We ran r2SCAN+rVV10 on CF4 adsorbed on Si(110)-(1×1)-H with monolayer H termination of the top Si atoms (coverage 0.80 × 10¹⁴ cm⁻², molecular state) and found that its minimum nonbonded F(ads)···Si(surf) distance is 3.53 Å and its largest C-F bond length change upon adsorption is -0.001 Å.